{"compound": "cubic PdAgZnGa", "space_group": "F-43m", "method": "HSE06", "enthalpy of formation [eV per atom]": -0.38}
{"compound": "orthorhombic MnCo5Tl6", "space_group": "Cmmm", "system": "-1% biaxial strain parallel to (001)", "method": "HSE06", "DOS within ~0.4 eV of E_F [states/eV per atom]": 0.364, "spin polarisation near the Fermi level [%]": -9.50, "largest single-site spin moment (m_max) [μB]": 4.618, "strain energy [meV/atom]": 1.074, "avg. in-plane stress (+ = tension) [GPa]": 0.132}
{"compound": "rhombohedral Sn3Si4Ge7", "space_group": "R3m", "system": "R3m ordering, 14% unlike pairs", "method": "PET-OMat-S (machine-learned potential)", "enthalpy of formation [eV per atom]": 0.09}
{"compound": "trigonal Ga2AlN2P", "space_group": "P3m1", "system": "under 15 GPa pressure", "method": "HSE06", "DOS within ~0.2 eV of E_F [states/eV per atom]": 0.058}
{"compound": "cubic IrNi7", "space_group": "Fm-3m", "system": "under uniaxial strain of +3% in the [001] direction", "method": "r²SCAN", "magnetization M [μB per atom]": 0.73}
{"compound": "cubic MnFe11Ir4", "space_group": "Pm-3m", "system": "+0.8% biaxial strain parallel to (001)", "method": "OFR2", "magnetization M [μB per atom]": 2.22}
{"compound": "tetragonal ordered MnSn0.5Ge0.5", "space_group": "I4mm", "system": "(001) biaxial strain, ε_∥ = +3%, ε_⊥ = 0", "method": "r2SCAN-L", "DOS within ~0.2 eV of E_F [states/eV per atom]": 0.882, "mean Fermi speed [10⁵ m/s]": 1.220, "strain energy [meV/atom]": 22.09, "avg. in-plane stress (+ = tension) [GPa]": 8.031}
{"compound": "rhombohedral CsYbO2", "space_group": "R-3m", "method": "r²SCAN", "conduction-band effective mass [m_0]": 0.45}
{"compound": "cubic HfMnCoSn", "space_group": "F-43m", "system": "keeping the TiMnCoSn lattice", "method": "PBEsol", "magnetization M [μB per atom]": 0.00}
{"compound": "rhombohedral YAgSe2", "space_group": "R-3m", "system": "keeping the ScAgSe2 lattice", "method": "r²SCAN", "harmonic average of the effective mass of holes over crystal directions [m_0]": 0.288}
{"compound": "orthorhombic SrO2", "space_group": "Pnma", "system": "+0.5% biaxial strain parallel to (010)", "method": "HSE06", "calculated energy band gap [eV]": 4.45}
{"compound": "MgGeSbAs", "space_group": "P1", "method": "PBEsol", "DOS within ~0.4 eV of E_F [states/eV per atom]": 0.208, "total energy with respect to the I212121-ordered phase [meV/atom]": 49.41}